Calculations on Zr5Ge3 (P6_3/mcm, #193) (+1% biaxial strain in the (0001) plane) with r²SCAN yield an average DOS within approximately ±0.4 eV of the Fermi level of 0.489 states/eV per atom, a strain energy per atom of 3.838 meV per atom and a mean in-plane stress σ∥ (positive = tensile) of 3.124 GPa.

With HSE06, we obtain for Ta8BP3 (P422, #89) an average DOS within approximately ±0.4 eV of the Fermi level of 0.397 states/eV per atom.

With r²SCAN, we obtain for Al2Ag2TaGe (I4/mmm, #139) an average DOS within approximately ±0.4 eV of the Fermi level of 0.343 states/eV per atom.

Calculations on Sn2Pd7InAu2 (Cm, #8) with HSE03+SOC yield an average DOS within approximately ±0.4 eV of the Fermi level of 0.339 states/eV per atom.